α-cristobalite SiO2(101) with 4.9 single silanols per nm², band of the bend of OH bonded to In (mixed with the torsion of OH bonded to Si; the lower in wavenumber of 2 such; one mode per cell) at the reacting site after the step In-O-H* + HfCl4 → In-O-HfCl3* + HCl (earlier: InMe3 binds at O-H and loses Me as CH4, then H2O replaces the grafted group's Me with OH, releasing CH4 (twice)), 1.6 nm² cell / r2SCAN+rVV10 (remark: the product may have lower forms) / weight of the assigned motion in the band: 49 %